First-principles data

Crystal	Case	Theory	Remark	Sublimation entropy at 298 K and 1 bar [J/(mol K)]
solid Cr(tmeda)(BH4)2	molecular crystal in the C2/c structure, primitive cell of 2 formula units	rev-vdW-DF2	this method missed its lab check on differences between like compounds; probably too high, as the crystal has no thermal expansion or disorder	209
solid C16H36N2O2Sb2 (SMILES CC(C)(C)[O][Sb]12=[Sb]([O]C(C)(C)C)([N]1C(C)(C)C)[N]2C(C)(C)C)	molecular crystal in the P21/c structure, primitive cell of 2 formula units	rev-vdW-DF2	this method missed its lab check on differences between like compounds; probably too high, as the crystal has no thermal expansion or disorder	242
the sublimation Ga2(C5H9O2)2(C4H9)4(s) → Ga2(C5H9O2)2(C4H9)4(g) (C5H9O2 has SMILES [O-]CC1CCCO1, C4H9 has SMILES [CH2-]C(C)C)	molecular crystal, space group P-1, 1 formula unit per primitive cell, hypothetical packing copied from the Al analogue	rev-vdW-DF2	this method missed its lab check on differences between like compounds; probably too high, as the crystal has no thermal expansion or disorder	302
solid W(C9H14N2)(CO)5 (C9H14N2 has SMILES C=CCN1[C-]=[N+](CC=C)CC1)	molecular crystal in the P21/c structure, primitive cell of 4 formula units	rev-vdW-DF2	this method missed its lab check on differences between like compounds; probably too high, as the crystal has no thermal expansion or disorder	265